formula	case	theory	remark	result
Si dangling bond back-bonded to three C atoms near the interface of SiO2 on the polar (0001) and (000-1) faces of 4H-SiC	0.8 Å into the 4H-SiC from interface 1, the Si face, (0001), of 4H-SiC against SiO2, total charge 0, reaction: Si-H + HF → Si-F + H2	r²SCAN+rVV10	one path at one site in one model; not checked against measurements	forward barrier 1.33 eV; reverse barrier 1.96 eV; reaction energy (final less initial state) -0.62 eV
vacant O site near the boundary between non-crystalline SiO2 and non-crystalline InGaZnO4	5.5 Å into the amorphous SiO2 from interface 1, total charge +1, reaction: among the atoms of Si-H-Si, a step that breaks O-Si and Si-H and forms In-O, O-H and Si-Si	DFT-HSE06	one path at one site in one model; a more direct path may be much lower; not checked against measurements	forward barrier 5.19 eV; reverse barrier 3.71 eV
SiO2 on Si(001) (model 2)	Si dangling bond (backed by three Si, a centre of the Pb family) near the interface, 1.1 Å into the Si from interface 1, total charge 0, reaction: Si• + H2 → Si-H + H	HISS	one path at one site in one model; the released atom ends up bonded, not free; the same calculation in HSE06 missed its lab check	forward barrier 1.08 eV
unsaturated bond on Si coordinated by two Si atoms and one Ge atom close to where nitrided SiO2 meets the (110) surface of Si0.75Ge0.25 strained to fit Si	0.6 Å into the Si0.75Ge0.25 from interface 1, total charge 0, reaction: Si• + H2 → Si-H + H	HISS	one path at one site in one model; the released atom ends up bonded, not free; an end point may not be fully relaxed; more than one step, with one saddle converged; the same calculation in HSE06 missed its lab check	forward barrier 1.03 eV
a regular O atom near the interface of amorphous Al2O3 on amorphous InGa3Zn2O8	3.1 Å into the amorphous Al2O3 from interface 2, total charge +1, reaction: O-H → H on another O, sought towards the channel's middle	DFT-HSE06	one path at one site in one model; not checked against measurements	forward barrier 0.21 eV; reverse barrier 0.28 eV; reaction energy (final less initial state) -0.07 eV